With SevenNet-0 (machine-learned potential), we obtain for Ga2GeO5 (C2/c) a cell volume per atom of 11.6 A^3/atom.

Calculations on Cd5Zn3S7Te (#8) with r2SCAN yield a conduction-band effective mass of 0.16 mₑ.

Calculations on MgZn2Se3 (#164) with LDA (remark: doubtful: it includes the strain energy of another functional's geometry) yield a formation energy of -0.67 eV/atom.

With r2SCAN, we obtain for AgHgF3 (#221) a theoretical density of 6.785 g/cm³, an average distance from each atom to its closest neighbor of 2.421 Å, a unit-cell parameter a of 4.472 Å and an average of the 6 shortest interatomic distances from the Hg site of 2.236 Å.